| formula | symmetry | case | method | remark | ⁹¹Zr isotropic hyperfine coupling constant [MHz] |
|---|---|---|---|---|---|
| Hf1 O4 Zr1 | No. 7 | F–Y defect pair (F_O–Y_Zr), polar orthorhombic phase, Hf and Zr in alternate (001) planes, charge -1, spin 1/2, on the O site with 1 Hf and 2 Zr at a mean 2.11 Å, about C1 symmetry, nucleus: Zr with 7 O at 2.07 to 2.22 Å, 3.33 Å from the atom with the most spin | r2SCAN on HSE06 geometries | hardly checked against measurements for such a metal; this charge is never the stable one; much of the isotropic part may be the PAW potential's error; the isotropic part is numerically unsure by about 3 MHz; the orbital term is left out, and may be large; the isotropic part lacks core polarization; in a test radical the isotropic part was over 25% off the all-electron value | 20.6 |
| monoclinic ZrO2 | No. 14 | Al–Cl defect pair (Al_Zr–Cl_O), charge -1, spin 1/2, on the O site with 3 Zr at a mean 2.09 Å, about C1 symmetry, nucleus: Zr with 7 O at 2.05 to 2.30 Å, 3.29 Å from the atom with the most spin | DD-PBE0 on HSE06 geometries | hardly checked against measurements for such a metal; much of the isotropic part may be the PAW potential's error; the isotropic part is numerically unsure by about 3 MHz; the orbital term is left out, and may be large; the isotropic part lacks core polarization | 9.07 |
| O4 Si1 Zr1 | No. 141 | F–N defect pair (F_O–N_O), charge +1, spin 1/2, about Cs symmetry, nucleus: Zr with 6 O at 2.07 to 2.25 Å, 1 N at 2.22 Å and 1 F at 2.61 Å, 2.22 Å from the atom with the most spin | PBEsol on HSE06 geometries | the isotropic part is numerically unsure by about 3 MHz; the isotropic part lacks core polarization | 11.8 |
| rock salt MgO | - | substitutional Zr on the Mg site (Zr_Mg), charge 0, spin 1, about D4h symmetry, nucleus: Zr with 6 O at 2.21 to 2.28 Å, part of the defect and with the most spin | r2SCAN on HSE06 geometries | hardly checked against measurements for such a metal; much of the isotropic part may be the PAW potential's error; the isotropic part is numerically unsure by about 3 MHz; the orbital term is left out, and may be large; the isotropic part lacks core polarization; in a test radical the isotropic part was over 25% off the all-electron value | 120 |
| bixbyite In2O3 | - | Zr–O defect pair (Zr_In–O_i), charge 0, spin 1/2, on the In site with 6 O at a mean 2.19 Å, about C1 symmetry, nucleus: Zr with 7 O at 2.01 to 2.23 Å, part of the defect, 2.01 Å from the atom with the most spin | DFT-HSE06 | this charge is never the stable one; the isotropic part is numerically unsure by about 3 MHz; the isotropic part lacks core polarization | 12.6 |
| Hf1 O2 | No. 29 | Zr–Zr defect pair (Zr_Hf–Zr_Hf), charge -1, spin 1/2, about C1 symmetry, nucleus: Zr with 7 O at 2.08 to 2.27 Å, part of the defect and with the most spin | DD-PBE0 on HSE06 geometries | hardly checked against measurements for such a metal; much of the isotropic part may be the PAW potential's error; the isotropic part is numerically unsure by about 3 MHz; the electron may be partly the host's own; the orbital term is left out, and may be large; the isotropic part lacks core polarization | 49.9 |
| cubic Y2O3 | - | Zr–vacancy defect pair (Zr_Y–V_Y), charge -1, spin 1/2, on the Y site with 6 O at a mean 2.28 Å and the Y site with 6 O at a mean 2.28 Å, about C1 symmetry, nucleus: Zr with 6 O at 1.98 to 2.28 Å, part of the defect, 5.71 Å from the atom with the most spin | PBEsol on HSE06 geometries | this charge is never the stable one; the isotropic part is numerically unsure by about 3 MHz; the isotropic part lacks core polarization | -0.04 |
| wurtzite AlN | No. 186 | O–Zr defect pair (O_N–Zr_Al), charge -1, spin 1/2, about Cs symmetry, nucleus: Zr with 1 O at 2.11 Å and 4 N at 2.11 to 2.80 Å, part of the defect and with the most spin | DD-PBE0 on HSE06 geometries | hardly checked against measurements for such a metal; much of the isotropic part may be the PAW potential's error; the isotropic part is numerically unsure by about 3 MHz; the orbital term is left out, and may be large; the isotropic part lacks core polarization | 39.9 |
| zinc blende GaAs | No. 216 | substitutional Zr on the Ga site (Zr_Ga), charge 0, spin 1/2, about D2 symmetry, nucleus: Zr with 4 As at 2.61 Å, part of the defect and with the most spin | DFT-HSE06 | hardly checked against measurements for such a metal; much of the isotropic part may be the PAW potential's error; the isotropic part is numerically unsure by about 3 MHz; the orbital term is left out, and may be large; the isotropic part lacks core polarization | 52.6 |
| monoclinic Ga2O3 | - | Ca–Zr defect pair (Ca_Ga–Zr_Ga), charge +1, spin 1/2, on the Ga site with 6 O at a mean 2.00 Å and the Ga site with 6 O at a mean 2.00 Å, about C1 symmetry, nucleus: Zr with 6 O at 1.96 to 2.18 Å, part of the defect, 5.15 Å from the atom with the most spin | DD-PBE0 on HSE06 geometries | the isotropic part is numerically unsure by about 3 MHz; the isotropic part lacks core polarization | -0.03 |